DFT results

* wolframite-type ScTaO4 [P2/c], +1.6% biaxial strain in the (100) plane, other dimensions held: DFT (PBEsol) average nearest-neighbor distance ⟨dNN⟩ 1.969 Å, minimum first-shell distance around O 1.908 Å, distance from O to its farthest first-shell neighbor 2.183 Å
* Mo₂K₃O₇I [No. 194], same cell size and shape as K₃Mo₂O₇Br: DFT (PBEsol) average nearest-neighbor distance ⟨dNN⟩ 2.122 Å, I-site bond length averaged over the 26 nearest neighbours 3.753 Å
* Ga₃GdO₆ [No. 8], same cell size and shape as InGa₃O₆: DFT (PBE) average nearest-neighbor distance ⟨dNN⟩ 1.921 Å, Gd-site bond length averaged over the 4 nearest neighbours 2.094 Å
* Zn₂Mn₂N [No. 65], same cell size and shape as Mn₂Co₂N: DFT (PBEsol) average nearest-neighbor distance ⟨dNN⟩ 1.885 Å, average distance from the Zn site to its first coordination shell 1.940 Å
* MnNbP [No. 62], -3% axial strain along [010] at fixed cross-section: DFT (PBE) average nearest-neighbor distance ⟨dNN⟩ 2.362 Å, minimum first-shell distance around Mn 2.264 Å, distance from Mn to its farthest first-shell neighbor 2.918 Å
* ZnGeO₃ [No. 161], same cell size and shape as ZnSnO₃: r2SCAN meta-GGA average nearest-neighbor distance ⟨dNN⟩ 1.939 Å, Ge-site bond length averaged over the 6 nearest neighbours 2.047 Å
* BiSnSbSe₄, freestanding sheet: DFT (PBEsol) average nearest-neighbor distance ⟨dNN⟩ 2.870 Å, thickness d from the bottommost to the topmost atom 10.39 Å, a 4.091 Å, average distance from the Se site to its first coordination shell 2.932 Å
* GaInAsSb [No. 156], [0001]–[11̄00] shear strain: +4.5%: DFT (PBEsol) average nearest-neighbor distance ⟨dNN⟩ 2.549 Å, minimum first-shell distance around Sb 2.634 Å, distance from Sb to its farthest first-shell neighbor 2.827 Å
* Sc₈P₃I₃ [No. 12], -1.5% axial strain along [001] at fixed cross-section: DFT (PBE) average nearest-neighbor distance ⟨dNN⟩ 2.688 Å, minimum first-shell distance around Sc 2.583 Å, distance from Sc to its farthest first-shell neighbor 3.279 Å
* TiKSe₂ [No. 160], -4.5% biaxial strain in (0001), no Poisson relaxation: DFT (PBEsol) average nearest-neighbor distance ⟨dNN⟩ 2.680 Å, minimum first-shell distance around Se 2.551 Å, distance from Se to its farthest first-shell neighbor 2.558 Å
* CuNiCo [No. 44], [010]–[100] shear strain: +2.4%: DFT (PBEsol) average nearest-neighbor distance ⟨dNN⟩ 2.440 Å, minimum first-shell distance around Cu 2.449 Å, distance from Cu to its farthest first-shell neighbor 2.509 Å
* K2NiO2 [I4/mmm], -3.6% biaxial strain in the (001) plane, other dimensions held: DFT (PBEsol) average nearest-neighbor distance ⟨dNN⟩ 2.083 Å, minimum first-shell distance around K 2.684 Å, distance from K to its farthest first-shell neighbor 2.688 Å
* ordered In₀.₅Ga₀.₅Se [No. 156], +1.5% biaxial strain in (0001), no Poisson relaxation: r2SCAN+D3(BJ) average nearest-neighbor distance ⟨dNN⟩ 2.561 Å, minimum first-shell distance around Se 2.514 Å, distance from Se to its farthest first-shell neighbor 2.627 Å
* tetragonal WO3 [P4/ncc]: DFT (PBE) (remark: doubtful) average nearest-neighbor distance ⟨dNN⟩ 1.842 Å
* ZnNi₂Mn [No. 47], [010]–[100] shear strain: +1.5%: DFT (PBE) average nearest-neighbor distance ⟨dNN⟩ 2.506 Å, minimum first-shell distance around Mn 2.503 Å, distance from Mn to its farthest first-shell neighbor 3.193 Å
* ordered Sc₀.₅Al₀.₅N [No. 156], same cell size and shape as GaAlN₂: DFT (PBEsol) average nearest-neighbor distance ⟨dNN⟩ 1.873 Å, Sc-site bond length averaged over the 4 nearest neighbours 1.977 Å
* tetragonal Ni₂BaAs₂ [No. 139], +2% axial strain along [001] at fixed cross-section: DFT (PBE) average nearest-neighbor distance ⟨dNN⟩ 2.596 Å, minimum first-shell distance around As 2.372 Å, distance from As to its farthest first-shell neighbor 2.372 Å
* TiSSe, sheet: DFT (PBEsol) average nearest-neighbor distance ⟨dNN⟩ 2.435 Å, thickness d from the bottommost to the topmost atom 3.192 Å, a 3.404 Å, b lattice parameter 17.71 Å, Ti-site bond length averaged over the 6 nearest neighbours 2.468 Å
* Pb₂MnSr [No. 139], same cell size and shape as SrMnSn₂: DFT (PBE) average nearest-neighbor distance ⟨dNN⟩ 3.020 Å, Pb-site bond length averaged over the 4 nearest neighbours 2.959 Å
* Ti [Im-3m]: DFT-LDA (remark: doubtful) average nearest-neighbor distance ⟨dNN⟩ 2.742 Å, Ti-site bond length averaged over the 8 nearest neighbours 2.742 Å
* NiPtCoFe [No. 47], +2% biaxial strain in (001), no Poisson relaxation: DFT (PBEsol) average nearest-neighbor distance ⟨dNN⟩ 2.599 Å, minimum first-shell distance around Fe 2.599 Å, distance from Fe to its farthest first-shell neighbor 2.610 Å
* Ti3FeSi4 [R3], on the lattice of Mn3FeSi4: DFT (PBE) average nearest-neighbor distance ⟨dNN⟩ 2.311 Å, Ti-site bond length averaged over the 13 nearest neighbours 2.581 Å
* PbMgO₂, freestanding sheet, strained -3% along both in-plane axes: DFT (PBEsol) average nearest-neighbor distance ⟨dNN⟩ 2.040 Å, thickness d from the bottommost to the topmost atom 1.650 Å, minimum first-shell distance around O 1.958 Å, distance from O to its farthest first-shell neighbor 1.958 Å
* Mo₂W₂S₅Se₃ [No. 8], [001]–[010] shear strain: +4.5%: PBE+D3(BJ) average nearest-neighbor distance ⟨dNN⟩ 2.422 Å, minimum first-shell distance around Mo 2.389 Å, distance from Mo to its farthest first-shell neighbor 2.531 Å
* In₃PSb₂ [No. 139], +1.6% axial strain along [001] at fixed cross-section: DFT (PBE) average nearest-neighbor distance ⟨dNN⟩ 2.854 Å, minimum first-shell distance around P 2.711 Å, distance from P to its farthest first-shell neighbor 2.980 Å
* ZnRh₂Ge₃ [No. 42], same cell size and shape as Rh₂CdGe₃: DFT (PBE) average nearest-neighbor distance ⟨dNN⟩ 2.653 Å, Zn-site bond length averaged over the 15 nearest neighbours 3.086 Å
* SnFe₄Ti₂C [No. 123], -3.6% biaxial strain in (100), no Poisson relaxation: DFT-LDA average nearest-neighbor distance ⟨dNN⟩ 2.309 Å, minimum first-shell distance around Fe 2.265 Å, distance from Fe to its farthest first-shell neighbor 2.734 Å
* Ga₂S₂Te [No. 109], -3.6% biaxial strain in (001), no Poisson relaxation: DFT (PBEsol) average nearest-neighbor distance ⟨dNN⟩ 2.347 Å, minimum first-shell distance around Ga 2.297 Å, distance from Ga to its farthest first-shell neighbor 2.544 Å
* In3GaN3As [Amm2], +1.5% shear strain between [001] and [100]: DFT (PBEsol) average nearest-neighbor distance ⟨dNN⟩ 2.121 Å, minimum first-shell distance around In 2.183 Å, distance from In to its farthest first-shell neighbor 2.293 Å
* Al₂GaScN₄ [No. 8], -4.5% axial strain along [010] at fixed cross-section: DFT (PBEsol) average nearest-neighbor distance ⟨dNN⟩ 1.896 Å, minimum first-shell distance around Sc 1.989 Å, distance from Sc to its farthest first-shell neighbor 2.062 Å
* Sn₃Si₂C₃ [No. 156], same cell size and shape as Ge₃Si₂C₃: DFT (PBE) average nearest-neighbor distance ⟨dNN⟩ 1.937 Å, average distance from the Sn site to its first coordination shell 2.216 Å
* Al₂Pd₂Sm [No. 139], same cell size and shape as SmPd₂Ga₂: DFT (PBE) average nearest-neighbor distance ⟨dNN⟩ 2.671 Å, Al-site bond length averaged over the 5 nearest neighbours 2.558 Å